DFT results

ωB97M-V/SMD//B3LYP-D4 gives the 2nd intermediate of Si-O scission in SiO2 wet etching (etchant HF, water solvent, cluster model Si(OH)2F-OSiH3) (1 further explicit water, etchant at 1 mol/L, associative path; at this point: adduct) a Wiberg index of the scissile Si–O bond to the leaving group of 0.38, an intrinsic atomic orbital (IAO) charge on the Si center of 1.98 e and an IAO charge q(O) of the leaving atom of -0.84 e.
ωB97M-V/SMD//B3LYP-D4 predicts that the first intermediate in the aqueous cleavage of the Si-O bond of Si(OH)F2-OH by H3PO4 with H3O⁺ (3 further explicit waters, etchant at 1 mol/L, its parts already together, associative path; at this point: adduct) has a Wiberg index of the scissile Si–O bond to the leaving group of 0.67, an intrinsic atomic orbital (IAO) charge on the Si center of 1.98 e and an IAO charge q(O) of the leaving atom of -0.85 e.